First-principles data

B2GP-PLYP-D3(BJ)//ωB97X-D3(BJ) gives the gas-phase dissociative ionization e⁻ + RhCp(vtms)(CO) → Rh(vtms)(CO)⁺ (rearranged) + Cp + 2 e⁻ (vtms: vinyltrimethylsilane) (remark: not checked against measurements) a thermochemical threshold energy at 0 K of 10.34 eV.
B2GP-PLYP-D3(BJ)//ωB97X-D3(BJ) gives gaseous Cr(CO)5(PF3) (name: pentacarbonyl(trifluorophosphine)chromium) (remark: not checked against measurements; the double hybrid and the other functionals disagree) a vertical ionization energy of 9.49 eV and an adiabatic ionization energy of 9.27 eV.
r2SCAN gives P on N's site next to interstitial F in wurtzite GaN in P63mc (charge +1, Cs symmetry, local vibrational mode: the 2nd highest of 4, mainly a stretch of Ga-P, in a phonon gap) a share of the mode's kinetic energy (on the defect's P) of 0.62, a share of the mode's kinetic energy (on the defect's F) of 0.12, a share of the mode's kinetic energy (on a Ga 2.20 Å from the defect's P) of 0.12, a share of the mode's kinetic energy (on a Ga 2.21 Å from the defect's P) of 0.03, a share of the mode's kinetic energy (on a Ga 2.22 Å from the defect's P) of 0.03 and an angle of the motion from the c axis (for the defect's P) of 74 degrees.
rev-vdW-DF2//r²SCAN+rVV10 predicts that the etch step O3(g) → O (on 1 Se) + O2 (near the surface, with no covalent bond to it) (O3 breaking its O-O bond) on monolayer WSe2 (1.51 nm² cell) (remark: not checked against measurements; a spin crossing wasn't calculated) has an activation barrier (from the adsorbed state) of 0.67 eV, a transition-state energy (relative to the separated reactants) of 0.34 eV and an overall barrier (largest rise from any state to a later one) of 0.67 eV.
r²SCAN+rVV10 predicts that the reaction Mn* + 2 Cl* + 2 CH3CN(g) → Mn vacancy + MnCl2(CH3CN)2(g) at a top Mn atom (originally bonded to 5 Cl) on MnCl2 (10-14) (1.58 nm^2 surface supercell) (remark: not checked against measurements) has an overall reaction energy per atom removed of 1.19 eV.
r2SCAN gives an O atom (neighbours Ga at 1.81 Å (which has 4 O), Zn at 1.90 Å (4 O), Zn at 1.99 Å (4 O)) in amorphous oxide of Ga and Zn in the atomic ratio 1:1 (defect-free quenched configuration #6) (remark: not checked against measurements; a learned potential made the glass) an initial-state O 1s binding-energy shift (relative to its element's mean in the defect-free film) of -0.07 eV.
rev-vdW-DF2 gives CH3CH2I* → CH3CHI* + H* on Ru(0001) with 1.9 chd per nm² (1.59 nm² cell, chd: 1,3-cyclohexadiene) (remark: not checked against measurements; an adsorbed state may be short-lived) a reaction energy (each species adsorbed separately) of 1.49 eV.
HSE06 predicts that the Cu_i-Zr_Si complex in alpha-quartz silicon dioxide in P3_221 (charge 0, spin 1/2, about C1 symmetry, nucleus: Si with 4 O at 1.59 to 1.62 Å, 4.74 Å from the atom with the most spin) (remark: this charge is never the stable one; the isotropic part lacks core polarization) has a principal ²⁹Si hyperfine value (smallest in size) of -7.10 MHz, a principal ²⁹Si hyperfine value (middle in size) of -7.19 MHz and a principal ²⁹Si hyperfine value (largest in size) of -8.34 MHz.
LAK on r²SCAN geometries gives a Ga atom (neighbours O at 1.87, 1.88 and 1.91 Å; H at 1.55 Å; nearest metal Ga at 3.17 Å; 1.56 Å from the defect) at an O vacancy holding one H (charge +1; as H on metal; the missing O was bonded to 2 In and 2 Ga; nearest metals Ga at 1.8 Å, Ga at 2.6 Å, In at 2.7 Å, Ga at 3.5 Å and Ga at 3.5 Å) in amorphous In-Ga oxide (In:Ga = 2:1) (remark: such values missed their lab check; a learned potential made the glass; includes a lasting rearrangement of the glass) a quadrupole coupling C_Q of ⁷¹Ga of -23.9 MHz and a field-gradient asymmetry η of 0.71.
DD-PBE0 on r²SCAN geometries gives an additional cobalt atom in the amorphous Y2O3 matrix (charge +3, Fermi level at the gap centre, ⟨lowest-energy site⟩ averaged over the simulation cells) (remark: not checked against measurements; a learned potential made the glass; the glass settled further in some cells) a solution energy (against a free Co atom) of -2.51 eV.
r2SCAN predicts that an O atom (bonded to 3 In and 1 Ga; 3.14 Å from the defect) at an O vacancy holding two H (charge +2; as one H on metal and a hydroxyl; the missing O was bonded to 2 Ga; nearest metals Ga at 1.8 Å, Ga at 2.0 Å, Ga at 2.7 Å, In at 3.3 Å and In at 3.5 Å) in amorphous oxide of In and Ga in the atomic ratio 1:2 (remark: not checked against measurements; a learned potential made the glass; without the cell's charged background, about 0.2 eV higher per unit of positive charge; with the core hole its sign may differ) has an initial-state O 1s binding-energy shift (relative to its element's mean in the defect-free film) of -0.13 eV and an initial-state O 1s binding-energy shift (relative to the same atom without the defect) of 0.01 eV.
PBEsol on r²SCAN geometries gives an additional tin atom in an amorphous SiBCN matrix containing 8% hydrogen (ε_F = E_g/2, referenced to the VBM) (remark: not checked against measurements; the glass is a bond-switching model; no lower charge was tried; the guest binds to a flaw of the glass in some cells; this method may prefer other sites) a most stable charge state of 0.00 e.
optB88-vdW on rev-vdW-DF2 geometries predicts that an ordered monolayer of the thiol C6H6S (R-SH → RS* + ½ H2, R = phenyl) on bare RuAl(110) (3.99 molecules per nm², 2 per cell) (remark: this kind of calculation missed its lab check; r2SCAN+rVV10's magnetism here may be an artefact; such changes were mostly too negative; noisy by about 0.05 eV; a ring has leant over, and binds through its carbons) has a change in work function on coating of -1.59 eV.
DD-PBE0 on HSE06 geometries gives La on Zr's site next to N on O's site in monoclinic ZrO2 in P21/c (charge +1, spin 1/2, on the O site with 3 Zr at a mean 2.09 Å, about C1 symmetry, nucleus: Zr with 6 O at 2.06 to 2.29 Å and 1 N at 2.31 Å, 2.31 Å from the atom with the most spin) (remark: the isotropic part lacks core polarization) an axial ⁹¹Zr hyperfine coupling b (A∥ = a + 2b) of 0.62 MHz.
BEEF-vdW on rev-vdW-DF2 geometries predicts that an ordered monolayer of the thiol C18H38S (R-SH → RS* + H*, R = octadecyl, H* on a surface anion) on bare RuO2(110) (5.1 molecules per nm², 2 per cell) (remark: not checked against measurements; r2SCAN+rVV10's magnetism here may be an artefact) has a work function of the uncoated surface of 5.78 eV.
r²SCAN+rVV10//rev-vdW-DF2 predicts that the reaction Ir(CH2CHCHCH2)(Cp)* → Ir(Cp)* + CH2CHCHCH2* on Ir(211) precovered with 7.7 CO per nm² (cell cross-section 1.82 nm^2) (remark: the same calculation in rev-vdW-DF2 missed its lab check on clean surfaces' barriers; the saddle has no imaginary mode on a rigid slab) has an activation barrier from the adsorbed reactant of 0.26 eV, an energy of the transition state relative to the gas-phase reactant of -3.19 eV and an energy of the transition state less that on the clean surface, both relative to the gas of 1.75 eV.
PBEsol gives Ca- and Ta-codoped o-ZrO2 (Pca2₁), Ca at 6.25% and Ta at 12.5% of the cation sublattice (zero pressure, single Zr26Ta4Ca2O64 SQS realization, uniform (no nucleation or domain walls) switching through the tetragonal phase) (remark: the same calculation in r2SCAN+rVV10 missed its lab check; real films switch at far lower fields) an intrinsic coercive field from the path's steepest slope (forward) of 9.7 MV/cm and an intrinsic coercive field from the path's steepest slope (backward) of 10.5 MV/cm.
HISS gives the Ti_Si-C_Si complex in beta-silicon nitride (M_tot = 1 μ_B at q = +1, M_tot = 0 μ_B at q = 0, metastable state at q = 0) (remark: such barriers missed their lab check, and real ones can be far lower) a classical capture barrier from the configuration-coordinate curves (hole capture at charge 0) of 0.14 eV and a Marcus capture barrier (hole capture at charge 0) of 0.11 eV.
HSE06 predicts that an O atom (bonded to 3 Al at 1.76 to 2.09 Å; 2.2 Å from the defect's centre; 3.4 Å into the amorphous Al2O3 from the interface) at an O vacancy (charge 0; 1.2 Å into the amorphous Al2O3 from the interface) in a stack of amorphous Al2O3 on amorphous InGa3Zn2O8 (remark: one small model of the interface; includes a wider rearrangement of the stack; atoms move off their sites) has an intrinsic-atomic-orbital (IAO) charge of O (ground state) of -0.90 e.
RPBE//rev-vdW-DF2 predicts that the reaction Mo(acac)3* → Mo(acac)2* + acac* on Mo(110) precovered with 9.1 O per nm² (1.75 nm² cell, acac: acetylacetonate) (remark: a lower path may have been missed; the reactant is unbound in this method, so this means little) has an activation barrier from the adsorbed reactant of 0.26 eV.
r2SCAN gives an H atom (of a hydroxyl; nearest O at 0.985 and 1.80 Å; its O has Zn at 1.93 Å (which has 4 O), Zn at 1.96 Å (4 O)) at interstitial H (charge -1; as a hydroxyl; nearest metals Zn at 2.4 Å, In at 2.5 Å, Zn at 2.6 Å, Zn at 3.0 Å and In at 3.0 Å) in amorphous In-Ga-Zn oxide (In:Ga:Zn = 2:1:2) (remark: such values missed their lab check, which had only other elements; a learned potential made the glass; it may ionize in a larger cell; metals trap two of the electrons, and in HSE06 such forms are almost never as stable as charge +1; includes a lasting rearrangement of the glass) a quadrupole coupling C_Q of ²H of 0.232 MHz and a field-gradient asymmetry η of 0.06.
PBEsol ΔSCF on r²SCAN+rVV10 geometries predicts that a surface Rh atom (bonded to H and 9 Rh, and to Al of the adsorbate; 0.1 Å above the adsorbate-free surface's top heavy atom; one of 3 alike) beside intact adsorbed AlH3(NMe3) on clean (111) surface of rhodium (1.01 nm⁻² coverage) (remark: its lab check passed, but had no case like this; partly dissociated, with a bond stretched by over 18%) has a core-level Rh 3d5/2 binding energy (from the Fermi level, calibrated to one measured line) of 307.21 eV and a core-level Rh 3d5/2 binding-energy shift (relative to the substrate's own line) of -0.01 eV.
PBEsol gives NiAl (nickel monoaluminide) in Pm-3m (tensile axis ∥ [221], all other σ_ij = 0) (remark: past the first instability in r2SCAN) a true tensile stress (at 10% tensile strain) of 18.5 GPa, a true tensile stress (at 12.5% tensile strain) of 20.7 GPa, a true tensile stress (at 15% tensile strain) of 22.2 GPa, a true tensile stress (at 17.5% tensile strain) of 22.8 GPa, a true tensile stress (at 20% tensile strain) of 23.0 GPa and a true tensile stress (at 22.5% tensile strain) of 22.7 GPa.
HSE06 on r²SCAN geometries predicts that an O atom (bonded to 1 Ga and 3 Zn; 3.67 Å from the defect) at interstitial H (charge -1; as a hydroxyl; nearest metals Zn at 2.4 Å, Zn at 2.5 Å, Zn at 2.6 Å, Zn at 2.6 Å and Ga at 3.2 Å) in amorphous oxide of Ga and Zn in the atomic ratio 1:2 (remark: such values missed their lab check; a learned potential made the glass; metals trap two of the electrons, and in HSE06 such forms are almost never as stable as charge +1; includes a lasting rearrangement of the glass) has a quadrupole coupling C_Q of ¹⁷O of 2.44 MHz.